Simulation summary

Si (elemental silicon), indium-nickel pair (In_Si–Ni_i), N↑ − N↓ equivalent to 0 μB at q = +1 and 1 μB at q = 0 / HISS (remark: a lower electronic state was found; such values missed their lab check) / vertical emission energy if radiative (electron capture at charge +1): 1.14 eV / vertical photoionization energy (hole release from charge +1): 0.28 eV
rutile stannic oxide, substitutional scandium impurity at the tin site (Sc_Sn), N↑ − N↓ equivalent to 2 μB at q = +1 and 1 μB at q = 0 / DD-r2SCAN (remark: such values missed their lab check) / vertical emission energy if radiative (electron capture at charge +1): 1.62 eV / vertical photoionization energy (hole release from charge +1): 2.37 eV